At the RPBE on rescaled r²SCAN geometries level, a free-standing 3.21 nm thick (001) film of Al3Ti (I4/mmm, #139) (D022 structure, 15 atomic layers, both faces Al-terminated) shows a density of states at the Fermi level of 0.414 states/(eV atom).

At the RPBE on rescaled PBEsol geometries level, a free-standing 2.11 nm diameter [100] nanowire of CoAl (Pm-3m, #221) (88 atoms per repeat, as Al44Co44) shows a density of states at the Fermi level of 0.504 states/(eV atom).